According to HISS, O-deficient site (V_O) with 2 H added, close to the a-HfO2/a-InGaZn4O7 interface (1.8 angstroms inside the InGaZn4O7 (amorphous) from interface 1) (remark: one site in one model; one charge is only metastable; the glass itself may hold the carrier; the passivant doesn't stay bonded at the defect; its depth differs with its charge; the same calculation in HSE06 missed its lab check) has a transition level above valence band of amorphous InGaZn4O7 (+4/+2) of 3.47 eV. At the HSE06 level, O-deficient site (V_O) with 2 F added, close to the a-Al2O3/a-InGaZn4O7 interface (1.9 angstroms inside the Al2O3 (amorphous) from interface 1) (remark: one site in one model; the glass itself may hold the carrier; this method missed its lab check) shows a transition level above valence band of amorphous InGaZn4O7 (+2/+1) of 0.53 eV and a transition level above valence band of amorphous InGaZn4O7 (+1/0) of 0.53 eV.